Calculated properties

compound	system	functional	remark	NQCC C_Q for ¹⁷O [MHz]	quadrupolar asymmetry
amorphous InGaZnO₄ quenched at 3 K/ps	O atom (bonded to 1 In, 1 Ga and 1 Zn at 1.88 to 2.09 Å), undefected host, quenched structure no. 3	DFT (r2SCAN)	such values missed their lab check; a learned potential made the glass	4.28	0.52